The neutral point defect He$_\text{i}$ in Ca$_{2}$AuGa [Fm-3m, no. 225] (32-atom cell) was studied in r2SCAN, where its density of states N(E) averaged over approximately E$_{F}$ ± 0.4 eV equals 0.533 states/eV per atom.
Within r2SCAN+D4+SOC, the (100) surface of BaAlSiF [P4/nmm] (12.6 Å film) is found to have an ionization energy of 3.23 eV.
The point defect Pd$_\text{Pt}$ (next to 12 Pt) in Ru$_{2}$Pt$_{3}$ [R-3m, no. 166] (1 in 21) was studied in r2SCAN, where its cell length a equals 2.726 angstrom, its c-axis lattice parameter equals 34.00 angstrom, its average bond length at the dopant site (12 nearest neighbors) equals 2.786 angstrom and its volumetric strain based on volume per atom equals -0.126 %.
the (11-20) Cs$_{2}$NaMnH$_{6}$ surface [P-3m1, no. 164] (12.4 Å film) was studied in MS0, where its ionization energy equals 2.27 eV.
Within vdW-DF3-opt2, Pd$_{2}$Au$_{3}$Sn$_{2}$ [C2/m, no. 12] is found to have a density of states N(E) averaged over approximately E$_{F}$ ± 0.2 eV of 0.279 states/eV per atom.
Within AM05, Ga$_{5}$AlPNAs$_{4}$ [Cm, no. 8] is found to have a computed bandgap energy of 0.00 eV.
Sc$_{4}$SnGeO$_{4}$ [Cmmm, no. 65] was studied in TPSS, where its density of states N(E) averaged over approximately E$_{F}$ ± 0.4 eV equals 0.192 states/eV per atom.
Within PET-OMat-S (machine-learned potential), ordered Ta$_{0.5}$Nb$_{1.5}$C [Pmc2$_{1}$, no. 26] is found to have a heat of formation of -0.53 eV/atom.
A neutral U-on-Ni antisite (6-fold site) in UNi5 [F-43m] (24-atom cell) was studied in HSE06, where its computed occupied-unoccupied gap equals 0.000 eV.
Fe$_{9}$Se$_{2}$S$_{6}$ [I4/mmm, no. 139] was studied in SOGGA, where its net spin moment equals 0.50 μ_B/atom.
Within MS2, a sheet of Nb2Sn3S6Se4 [Cm] (2 layers) (remark: doubtful) is found to have an ionization energy of 5.59 eV.
The point defect Sn$_\text{P}$ in Al$_{2}$NP [R3m, no. 160] (1 in 7) was studied in r2SCAN+D3(BJ)-ATM, where its M$_{tot}$ per cell equals 1 Bohr magnetons and its largest atomic spin magnetic moment equals 0.049 Bohr magnetons.
Within HSE06, the point defect Bi$_\text{Pt}$ (next to 3 Se and 3 Te) in a sheet of Pt$_{3}$Se$_{4}$Te$_{2}$ (1 in 9) is found to have a computed maximum bandgap in the neighbourhood of the Fermi energy of 0.744 eV, a M$_{tot}$ per cell of 1 Bohr magnetons and a largest atomic spin magnetic moment of 0.114 Bohr magnetons.
Within r2SCAN, Na$_{6}$AsBi [P-6m2, no. 187] is found to have a hole effective mass m$_{h}$* harmonically averaged over directions of 0.167 m₀.
Within BEEF-vdW, the neutral point defect Va$_\text{Au}$ in Sc$_{3}$Au$_{2}$CuZn$_{3}$ [P31m, no. 157] (27-atom cell, from the pure elements) (remark: doubtful: it includes the strain energy of another functional's geometry) is found to have a formation energy of 1.72 eV.
Within r2SCAN, the point defect Si$_\text{P}$ in BaMnP$_{2}$S$_{8}$ [P-3, no. 147] (1 in 6) is found to have a cell length a of 5.896 angstrom, a c-axis lattice parameter of 8.611 angstrom, an average bond length at the dopant site (4 nearest neighbors) of 2.125 angstrom and a volumetric strain based on volume per atom of -0.131 %.
Sc$_{3}$PtC [Imma, no. 74] was studied in r2SCAN+D3(BJ), where its density of states N(E) averaged over approximately E$_{F}$ ± 0.4 eV equals 0.783 states/eV per atom.
Within PBEsol, Ca substituting for Sr in KSr2Nb3O9 [P-3m1] (1 in 4) is found to have a ΔE$_{sub}$ of 0.47 eV.
When BaTiO3 (P4mm) is measured, the electron mass is 6.5 m_e (n-type). rhombohedral barium titanium oxide was studied in HSE06, where its average electron effective mass equals 1.28 m₀.
The (11-20) surface of GdCuO2 [R-3m] (7.2 Å film) was studied in PBEsol, where its net spin moment equals 1.75 μ_B/atom.
Within r2SCAN, the (10-10) MnFeAs surface [P-62m, no. 189] (5.4 Å film) is found to have a workfunction of 4.35 eV.
Within HSE06, Zn$_{3}$SnSi$_{2}$O$_{9}$ [C2, no. 5] is found to have a mean separation ⟨d⟩ between silicon and its 4 closest neighbors of 1.646 angstrom and a mean separation ⟨d⟩ between tin and its 4 closest neighbors of 1.945 angstrom.
Within HSEsol, the (001) CsAlSe$_{2}$ surface [C2/c, no. 15] (16.6 Å film) is found to have a computed bandgap energy of 3.45 eV.
Within HSE06, Mg3Cd3SeSTe4 [Cm] is found to have a computed bandgap energy of 2.01 eV.
The point defect Bi$_\text{Sb}$ in HgSb$_{2}$ [P-3m1, no. 164] (5.56% Bi) was studied in TM, where its density of states N(E) averaged over approximately E$_{F}$ ± 0.4 eV equals 0.350 states/eV per atom.
Ta$_{2}$V$_{2}$Si$_{4}$AsP$_{3}$ [I4mm, no. 107] was studied in SevenNet-0 (machine-learned potential), where its heat of formation equals -0.52 eV/atom.
the (10-10) BaPt$_{2}$CuGa$_{4}$ surface [R-3m, no. 166] (3.7 Å film) was studied in r2SCAN+SOC (remark: doubtful: it includes the strain energy of another functional's geometry), where its surface formation energy equals 0.99 J/m^2.
Within PBEsol, YMn3Al2Ga2O12 [C2/m, no. 12] (remark: not the ground state; doubtful) is found to have a hole effective mass m$_{h}$* harmonically averaged over directions of 2.589 m₀.
Within r2SCAN, the point defect Pd$_\text{Ni}$ in rhombohedral trinickel carbide (1 in 24) is found to have a density of states N(E) averaged over approximately E$_{F}$ ± 0.4 eV of 0.577 states/eV per atom.
Within PBEsol+D3(BJ), a neutral Te vacancy (site 4 of 4) in Cd4ZnSeTe4 [Cm] (30-atom cell) is found to have a computed maximum bandgap in the neighbourhood of the Fermi energy of 0.527 eV and a computed occupied-unoccupied gap of 0.527 eV.
Within PBEsol, the point defect Bi$_\text{Fe}$ in L12-ordered Fe$_{3}$Pt (1 in 24) (remark: doubtful) is found to have a ΔE$_{sub}$ of 1.22 eV.
Within r2SCAN, a neutral Pb vacancy in PbCd2STe2 [P3m1] (24-atom cell) is found to have an average outward relaxation of the first-neighbor shell around the defect of 0.026 angstrom and a max. displacement of host atoms of 0.304 angstrom.